Computed values

crystal  system  theory  H–O internuclear separation for the bond holding it to the surface before the recoil is applied [angstrom]  net Bader charge of the kicked hydrogen atom prior to recoil [e]  mean Bader charge on the bonded O neighbors before the kick [e]
hydroxylated MgO(111), with 13.1 bridging OH per nm²  recoil ejection of H from the surface, topmost H, bonded to 1 surface O atom, initial velocity along the outward normal, 0.91 nm² supercell, T = 0 K  r2SCAN  0.96  0.62  -1.47